DFT results

Neutral Fe on the Si site in FeAlSi (I4mm) (supercell of 27 atoms) was studied in TM, where its electronic DOS in a window of about ±0.4 eV centered on the Fermi energy equals 0.252 states/eV per atom, its spin polarisation in the vicinity of the Fermi level equals 5.73 %, its net magnetic moment of the simulation cell (spin only) equals 9.879 μ_B and its maximum local spin moment equals 2.269 μ_B.